Cu3SiS4 in I-42m; r2SCAN; density 4.13 g/cm³; energy above competing phases -18 meV/atom; cohesive energy 4.06 eV/atom; states at Fermi level 0.83 per eV per atom
Mg2BC in R3m, spin-orbit: if heavy; anisotropic Eliashberg theory in r2SCAN; superconducting temperature by anisotropic Eliashberg theory in r2SCAN, with any correction for spin-orbit coupling 6.6 K
TiHfO4 in I41/amd; HSE06; calculated least direct gap 5.30 eV
AlMgF5 in Immm; r2SCAN; density 3.07 g/cm³; energy above competing phases 46 meV/atom; cohesive energy 5.19 eV/atom
ScCuO2 in P2/c; HSE06; calculated band gap 3.0 eV; vs expt.: ScCuO2 (phase not stated): optical gap = 3.3 eV
Mg3HgS4 in P-4m2; r2SCAN; calculated least direct gap 2.26 eV; calculated band gap with spin-orbit coupling 2.24 eV
Mg5Bi4Y15AsSe15 in P4/mmm; r2SCAN+rVV10; lowest plasma frequency of any direction 2.60 eV; highest plasma frequency of any direction 4.32 eV; plasma frequency along a 4.32 eV; plasma frequency along b 4.32 eV; plasma frequency along c 2.60 eV; root-mean-square Fermi velocity 6.43 10⁵ m/s
ZrRu2 in P63/mmc, (11-23) surface; r2SCAN; surface energy 2.6 J/m2